Computed values

DFT (r2SCAN) predicts that Sc2Mo4Co3C3 [C2/c] has a magnetisation of 0.14 T and a spin polarisation at Fermi level of -8 %.

hybrid DFT (HSE06) predicts that BaTeF6 [C2/m] has a calculated least direct gap of 5.65 eV, a calculated band gap with spin-orbit coupling of 5.23 eV and a calculated least direct gap with spin-orbit coupling of 5.23 eV.

r²SCAN+U gives Ba1 La1 Ni1 O4 [No. 107] a unscreened plasma energy of free electrons of 2.09 eV, a least unscreened plasma energy over polarisations of 0.64 eV, a lowest plasmon of 1.37 eV, a width of clear window above plasmon of 0.00 eV, a sunlight absorbed by an opaque piece of 77 % and a daylight through a 10 nm film of 80 %.

r²SCAN+U+rVV10 predicts that Cl6 Cs1 Rb2 V1 [No. 11] has an electrons per atom (filled shells, Cs 5p) of 6.0, a band centre from the valence band top (filled shells, Cs 5p) of -7.25 eV, an electrons per atom (filled shells, Rb 4p) of 6.0, a band centre from the valence band top (filled shells, Rb 4p) of -9.63 eV, an electrons per atom (filled shells, V 3d) of 3.4 and a band centre from the valence band top (filled shells, V 3d) of -1.78 eV.

DFT (r2SCAN) predicts that Sr2BiRuO6 [P21/c] has an electron density of states mass of 0.80 m_e, an effective density of conduction states at 300 K of 1.8e+19 per cm³, a distance to the next conduction band of its spin of 0.18 eV, a hole mass of 0.59 m_e, a hole density of states mass of 0.71 m_e and an effective density of valence states at 300 K of 1.5e+19 per cm³.

r²SCAN shifted to the HSE06 gap gives Cs2 Gd1 La1 O4 [No. 164] a refractive index at long wavelengths of 1.93, an electronic permittivity of 3.74, a refractive index at 589 nm of 1.97, a birefringence at long wavelengths of 0.055, a birefringence at 589 nm of 0.057 and a Abbe number of 34.

DFT (r2SCAN) predicts that Al1 Hf1 Zn2 [No. 123] has a permittivity at 633 nm (ε1) of 6.3 and a permittivity at 633 nm (ε2) of 18.

DFT (r2SCAN) predicts that Pt1 Ta1 Ti2 [No. 40] has a log moment slope with log volume of 5.90 and a hydrostatic bulk modulus of 193 GPa.